{"compound": "K3HSe2O8(20-1) slab", "space_group": "C2/c", "system": "top layer half a plane of H, then O, from the bulk band edges", "method": "r²SCAN", "conduction band minimum below the vacuum level [eV]": 2.83}
{"compound": "lanthanum tungsten oxide La2W2O9", "space_group": "P-1", "system": "vanadium dopant on a W site, atomic position 2i: 0.34, 0.35, 0.8", "method": "r²SCAN with HSE06 band edges", "ZPL position for electron capture by a center of charge 0 [eV]": 3.10, "d_FC (electron capture, initial charge state 0) [eV]": 1.37, "average vibrational quantum for electron capture by a centre of charge 0 [meV]": 57, "lower bound on the electron–phonon coupling strength (Huang–Rhys S) for electron capture at defect charge 0": 23.9, "classical energy barrier to non-radiative electron capture by the defect in charge state 0 [eV]": 0.55, "photoluminescence peak energy for radiative recombination of a conduction-band electron with the defect in charge state 0 [eV]": 1.73}
{"compound": "rubidium potassium holmium fluoride Rb2KHoF6", "space_group": "P21/c", "system": "neutral vacancy on the F sublattice, Wyckoff 4e, x = 0.27, y = 0.74, z = 0.45, fluorine-rich growth conditions", "method": "r²SCAN", "E_f [eV]": 6.73}
{"compound": "Y-Ir-Al compound Y2Ir3Al", "space_group": "R-3m", "system": "(10-11) slab, top layer Ir, then Y", "method": "r²SCAN", "vacuum work function [eV]": 3.59}